BaMnIrAs2 [I-4m2], (100) face, thickness t = 5.9 Å by r²SCAN (remark: not the ground state) => mean distance to the closest neighbouring atom 2.599 Å, vertical distance between the film's topmost and bottommost nuclei 4.905 Å, min. internuclear distance 2.351 Å